Computed values

When the reaction GeH2(g) + Cl* → GeH2Cl* (insertion in a surface bond) at a surface Si atom that is rebonded to a step on Cl-passivated Si(001)-(2×1) with rebonded SB step edges (in-plane supercell area 4.73 nm²) is calculated with transition-state theory on HSE06-D3(BJ)//r2SCAN+rVV10 with a ωB97M-V cluster correction (remark: not checked against measurements), the log10 of the rate in s⁻¹ per unoccupied site for gas-phase reactant at 1 Torr crossing the barrier at 400 °C is -1.0, the log10 of the rate in s⁻¹ per unoccupied site for gas-phase reactant at 1 Torr crossing the barrier at 600 °C is -0.3, the log10 of the rate in s⁻¹ per unoccupied site for gas-phase reactant at 1 Torr crossing the barrier at 800 °C is 0.2, the log10 of the rate in s⁻¹ per unoccupied site for gas-phase reactant at 1 Torr crossing the barrier at 1000 °C is 0.6, the log10[k(400 °C)/s⁻¹], starting from the adsorbed state is 3.1 and the log10[k(600 °C)/s⁻¹], starting from the adsorbed state is 5.5.

We ran transition-state theory on r2SCAN+rVV10 on the etch step (*CH2)(*O)2SiF + HCl(g) → (*CH2)(*O)SiClF + *OH (HCl breaking the Si-O back bond; CH2 in place of one of the site's O neighbours) on α-cristobalite SiO2 cut along the (101) plane and hydroxylated to 4.9 Q³ Si–OH groups per nm² (A_cell = 1.63 nm²) (remark: this method missed its lab check on barriers) and found that its log10 of the forward rate per vacant site (s⁻¹) from the gas at a reactant partial pressure of 1 Torr and 25 °C is -18.6, its log10 of the forward rate per vacant site (s⁻¹) from the gas at a reactant partial pressure of 1 Torr and 250 °C is -9.7, its log10 of the forward rate per vacant site (s⁻¹) from the gas at a reactant partial pressure of 1 Torr and 600 °C is -4.8, its log base 10 of the per-second reaction rate constant of the adsorbed species at 25 °C is -14.1, its log base 10 of the per-second reaction rate constant of the adsorbed species at 250 °C is -2.8 and its log base 10 of the per-second reaction rate constant of the adsorbed species at 600 °C is 3.2.